RhRu$_2$Sc$_4$Sn (R$\bar{3}$m, no. 166) was studied in DFT-r2SCAN, where its volume equals 17.7 Å³ per atom. BaCaSr$_2$Te$_4$ (P2/m, no. 10) was studied in DFT-r2SCAN, where its r2SCAN gap without the coupling equals 1.99 eV.